{"formula": "TiSnPt2S8 (titanium tin platinum sulfide)", "sg": "P2/m, monoclinic", "case": "neutral tin-on-sulfur antisite (site 4 of 4), 24-site supercell", "xc": "r²SCAN+rVV10", "remark": "doubtful: the moment doesn't fit the electron count, so bands are partly filled on this k-mesh", "cell spin magnetic moment [μB]": 0.741, "maximum spin magnetic moment on a single atom [μB]": 0.364}
{"formula": "Fe2GaAl intermetallic", "sg": "Pm-3m, cubic", "case": "germanium-on-gallium substitution (site 1 of 2), substitution level 1/8", "xc": "r2SCAN", "remark": "doubtful: the run may have ended in a false, metastable or unconverged electronic or spin state", "energy of substitution [eV]": 0.45}
{"formula": "CrAl8 intermetallic", "sg": "I4/mmm, tetragonal", "case": "(001)-oriented surface, t_film = 3.9 Å", "xc": "r²SCAN+rVV10", "remark": "doubtful", "density of states within about 0.2 eV of the Fermi energy [states/eV per atom]": 0.556, "spin polarization near the Fermi level [%]": -12.68}
{"formula": "BaAu3Bi3", "sg": "P63/m", "xc": "MVS", "computed electronic band gap [eV]": 0.00}
{"formula": "Al2 As1 P1", "sg": "P-6m2, hexagonal", "xc": "rev-vdW-DF2", "density of states within about 0.4 eV of the Fermi energy [states/eV per atom]": 0.210}
{"formula": "WMo2VTe8 (tungsten molybdenum vanadium telluride)", "sg": "P-6m2, hexagonal", "case": "neutral vanadium-on-tellurium antisite (site 1 of 4), 36-site supercell", "xc": "r²SCAN+rVV10", "average outward movement of the atoms coordinating the defect site [Å]": 0.222, "largest displacement magnitude among host-lattice atoms [Å]": 0.345}
{"formula": "CaAg2In intermetallic", "case": "(10-10)-oriented slab, thickness ≈ 8 Å, indices referred to the ordered cell, Cd substituted for the outermost Ag", "xc": "r2SCAN", "density of states within about 0.2 eV of the Fermi energy [states/eV per atom]": 0.464}
{"formula": "Fe5Co4Si3 (iron cobalt silicide)", "sg": "Imm2, orthorhombic", "xc": "r2SCAN", "net magnetic moment μ [μB/atom]": 1.34}
{"formula": "Zr3TiSe2Te6", "sg": "P2/m", "case": "sheet, 1 layer", "xc": "r²SCAN+D3(BJ)", "E_form [eV/atom]": -1.02}
{"formula": "Pd6Au5Al", "sg": "Immm", "case": "neutral Au vacancy (site 2 of 3), 24-atom cell", "xc": "optPBE-vdW", "density of states within about 0.4 eV of the Fermi energy [states/eV per atom]": 0.481}
{"formula": "ZnSe (zinc selenide)", "case": "carbon-on-selenium substitution, 6.25% C doping", "xc": "r2SCAN", "remark": "doubtful: the moment doesn't fit the electron count, so bands are partly filled on this k-mesh", "cell spin magnetic moment [μB]": 0.889, "maximum spin magnetic moment on a single atom [μB]": 0.288}
{"formula": "Mg2TiIr5B2 (magnesium titanium iridium boride)", "sg": "P4/mbm, tetragonal", "case": "silver-on-iridium substitution (4-fold site), substitution level 1/20", "xc": "r²SCAN+SOC", "remark": "doubtful: it includes the strain energy of another functional's geometry", "energy of substitution [eV]": 2.33}
{"formula": "Bi1 N1 O5 Sr1", "sg": "P1, triclinic", "case": "antimony-on-bismuth substitution, substitution level 1/4", "xc": "MACE-MPA-0+D3(BJ) (machine-learned potential)", "energy of substitution [eV]": -0.36}
{"formula": "Rb2ReI6", "sg": "Fm-3m", "case": "(111) surface, 19.4 Å film", "xc": "LDA", "remark": "not the ground state; doubtful: it includes the strain energy of another functional's geometry", "specific surface energy [J/m^2]": 0.09}
{"formula": "V3Ga2N (vanadium gallium nitride)", "sg": "P4132, cubic", "case": "carbon-on-nitrogen substitution, substitution level 1/4", "xc": "HSE06", "density of states within about 0.4 eV of the Fermi energy [states/eV per atom]": 0.377}
{"formula": "Ag1 H4 N1 S4 W1", "sg": "I-4, tetragonal", "case": "selenium-on-nitrogen substitution, substitution level 1/4", "xc": "vdW-DF", "cell spin magnetic moment [μB]": 1, "maximum spin magnetic moment on a single atom [μB]": 0.432}